Calculated properties

With rev-vdW-DF2, we obtain for the reaction HCOOH* + O* → HCOO* + OH* on the Ru(10-11) surface an O-H bond length in the transition state (breaking bond) of 1.18 Å, a H-O bond length in the transition state (forming bond) of 1.25 Å, a modulus of the imaginary harmonic frequency of the transition structure on a rigid slab of 612 cm^-1, a net Bader charge of the adsorbate at the transition state of -1.00 e and a zero-point energy correction to the forward activation energy of -0.10 eV.
Calculations on the reaction HCOOH* → HCOO* + H* on Mo(110) precovered with 5.3 Br per nm² (1.12 nm² cell) with rev-vdW-DF2 (remark: the layer rearranges into a higher form than its reference, and a lower one may exist) yield an O-H bond length in the transition state (breaking bond) of 1.29 Å, a modulus of the imaginary harmonic frequency of the transition structure on a rigid slab of 1164 cm^-1, a net Bader charge of the adsorbate at the transition state of -0.47 e and a zero-point energy correction to the forward activation energy of -0.16 eV.
Calculations on CH3C(CH3)OH* → CH3C(CH3)O* + H* on Rh(111) with rev-vdW-DF2 yield an O-H bond length in the transition state (breaking bond) of 1.50 Å, a modulus of the imaginary harmonic frequency of the transition structure on a rigid slab of 851 cm^-1, a net Bader charge of the adsorbate at the transition state of -0.21 e and a zero-point energy correction to the forward activation energy of -0.21 eV.
Calculations on the reaction Mo(OH)Cl4* → MoOCl4* + H* on Si-terminated hexagonal MoSi2(10-11) with rev-vdW-DF2 (remark: the surface itself rearranges) yield an O-H bond length in the transition state (breaking bond) of 1.28 Å, a modulus of the imaginary harmonic frequency of the transition structure on a rigid slab of 1287 cm^-1, a net Bader charge of the adsorbate at the transition state of -2.45 e and a zero-point energy correction to the forward activation energy of -0.18 eV.